tetragonal AlInS₂ in I4/mcm, no. 140, (110)-oriented surface
functional: r2SCAN+rVV10
ionization potential: 5.2 eV

tetragonal Ga₂MgSiAs₄ in I-42m, no. 121, (102)-oriented surface
functional: r2SCAN
ionization potential: 5.3 eV

Li3Ca2PN4 in P21/m, (10-2) surface
functional: r2SCAN
ionization potential: 2.5 eV

rhombohedral double perovskite TaBiBa₂O₆, (11-20)-oriented surface
functional: r2SCAN
ionization potential: 5.6 eV

trigonal LiSbTeO₆ in P-31c, no. 163, (0001)-oriented surface
functional: r2SCAN
ionization potential: 8.1 eV

tetragonal MnMg₂O₄ in P4₁22, no. 91, (110)-oriented surface
functional: r2SCAN
ionization potential: 5.8 eV

SrHfN2 in P4/nmm, (001) surface
functional: r2SCAN
ionization potential: 2.6 eV

orthorhombic Ta₂CrAlO₈ in Cmm2, no. 35, (010)-oriented surface
functional: r2SCAN
ionization potential: 6.5 eV

orthorhombic cesium nitrate in Pnma, no. 62, (101)-oriented surface
functional: r2SCAN+rVV10
ionization potential: 5.4 eV

rhombohedral VMgO₂ in R-3m, no. 166, (10-14)-oriented surface
functional: r2SCAN
ionization potential: 1.9 eV

Y3BiO3 in C2/m, (31-2) surface
functional: PBEsol
ionization potential: 3.9 eV

rhombohedral lead dioxide in R-3m, no. 166, (0001)-oriented surface
functional: r2SCAN
ionization potential: 8.1 eV

NdBeSiBN4 in P31c, (10-10) surface
functional: r2SCAN
remark: 4f levels left out
ionization potential: 5.7 eV

perovskite lanthanum yttrium oxide, (100)-oriented surface
functional: r2SCAN+rVV10
ionization potential: 5.4 eV

orthorhombic MoWS₄ in Pnma, no. 62, (001)-oriented surface
functional: r2SCAN
ionization potential: 5.6 eV

monoclinic Sc₂RbCsO₄ in Pc, no. 7, (010)-oriented surface
functional: r2SCAN+rVV10
ionization potential: 3.9 eV

rhombohedral Al₄SiCN₄ in R3m, no. 160, (11-20)-oriented surface
functional: r2SCAN
ionization potential: 5.1 eV

BaLu2O4 in Pnma, (100) surface
functional: r2SCAN
ionization potential: 3.0 eV

orthorhombic rhodium phosphate in Imma, no. 74, (110)-oriented surface
functional: r2SCAN
ionization potential: 5.9 eV

monoclinic Ti₄F₁₅ in P2₁, no. 4, (10-1)-oriented surface
functional: r2SCAN+U+rVV10
ionization potential: 7.2 eV

cubic strontium fluoride, (111)-oriented surface
functional: r2SCAN
ionization potential: 8.1 eV
experiment: SrF2 (Fm-3m): ionisation energy 10.96 eV (printed as work function, counted from valence band top)

tetragonal Ga₂Hg₅Se₈ in I-4m2, no. 119, (001)-oriented surface
functional: r2SCAN
ionization potential: 5.6 eV

tetragonal ZnMgTe₂ in I-42d, no. 122, (110)-oriented surface
functional: r2SCAN
ionization potential: 5.8 eV

orthorhombic SnZr₃O₇ in Pmmn, no. 59, (001)-oriented surface
functional: r2SCAN
ionization potential: 5.8 eV

triclinic Co₅Na₂O₁₀ in P-1, no. 2, (001)-oriented surface
functional: r2SCAN+U+rVV10
ionization potential: 3.7 eV

Sn7GeO16 in Immm, (100) surface
functional: r2SCAN
ionization potential: 7.8 eV

cubic Sn₃Mg₂Se₆S₂ in P2₁3, no. 198, (100)-oriented surface
functional: r2SCAN+rVV10
ionization potential: 6.1 eV

orthorhombic SnMgSe₂ in Pnma, no. 62, (001)-oriented surface
functional: r2SCAN+rVV10
ionization potential: 5.5 eV

trigonal AlGa₃SbAs₃ in P3m1, no. 156, (11-20)-oriented surface
functional: r2SCAN+rVV10
ionization potential: 5.0 eV

Ni3Cr4O9 in C2/c, (112) surface
functional: r2SCAN
ionization potential: 5.0 eV

monoclinic V₄Mg₂KSi₈O₂₄ in P2, no. 3, (001)-oriented surface
functional: r2SCAN
ionization potential: 2.8 eV

NaLiSb2Se4 in Imma, (110) surface
functional: r2SCAN+rVV10
ionization potential: 4.7 eV